Computed values

Calculations on neutral Li in an interstitial position in HfPt<sub>4</sub>S<sub>2</sub>Se<sub>8</sub> (No. 164) (45-atom cell) with HSE06+D3(BJ) yield a theoretical widest gap in the density of states around E<sub>F</sub> of 0.496 eV and a theoretical highest occupied to lowest unoccupied eigenvalue gap of 0.000 eV.
Calculations on α-quartz GeO<sub>2</sub> (No. 152) with AM05 yield a theoretical widest gap in the density of states around E<sub>F</sub> of 3.560 eV and a theoretical highest occupied to lowest unoccupied eigenvalue gap of 3.560 eV. Measurements on GeO2 (P3121) find a band gap of 6.6 eV (hexagonal, quartz type).
With r2SCAN, we obtain for an Ag-for-Si substitution (site 1 of 2) in 4H-SiC (No. 186) (2.78% Ag) (remark: doubtful: the moment doesn't fit the electron count, so bands are partly filled on this k-mesh) a theoretical widest gap in the density of states around E<sub>F</sub> of 1.470 eV and a theoretical highest occupied to lowest unoccupied eigenvalue gap of 0.000 eV. Measurements on undoped SiC (4H, P63mc) find a band gap of 3.2 eV (300 K).
Calculations on Sn substituting for Al (3-fold site) in YAl3C3 (P63/mmc) (1 in 18) with LAK yield a theoretical widest gap in the density of states around E<sub>F</sub> of 0.364 eV and a theoretical highest occupied to lowest unoccupied eigenvalue gap of 0.000 eV.
With HSE06, we obtain for neutral Cu in an interstitial position in Sn<sub>2</sub>Ge<sub>5</sub>Si<sub>5</sub> (No. 115) (48-atom cell) a theoretical widest gap in the density of states around E<sub>F</sub> of 0.241 eV and a theoretical highest occupied to lowest unoccupied eigenvalue gap of 0.000 eV.
Calculations on ordered Mg<sub>0.125</sub>Zn<sub>0.875</sub>S<sub>0.625</sub>Se<sub>0.375</sub> (No. 156) with r2SCAN+rVV10 yield a theoretical widest gap in the density of states around E<sub>F</sub> of 2.103 eV and a theoretical highest occupied to lowest unoccupied eigenvalue gap of 2.103 eV.
With HSE06, we obtain for Pb substituting for Sc in wolframite-type ScTaO4 (P2/c) (1 in 4) a theoretical widest gap in the density of states around E<sub>F</sub> of 2.758 eV and a theoretical highest occupied to lowest unoccupied eigenvalue gap of 0.000 eV.
Calculations on a neutral vanadium-site vacancy in Sc<sub>2</sub>TiVO<sub>6</sub> (scandium titanium vanadium oxide) (No. 146) (40-atom cell) with mTASK (remark: not the ground state) yield a theoretical widest gap in the density of states around E<sub>F</sub> of 2.307 eV and a theoretical highest occupied to lowest unoccupied eigenvalue gap of 0.000 eV.